r2SCAN+rVV10 gives B impurity at the coincidence-matched Ru(0001)/bilayer-graphene heterointerface (substituting on the most open Ru site, one solute atom per 0.82 nm², matched at 13:16 surface cells, rotated by 13.9°, graphene strained by -1% and -1%) (remark: not checked against measurements; an idealized interface, with no sites tried inside the graphene) a segregation energy from an interstitial site in bulk Ru (negative if bound) of -0.75 eV.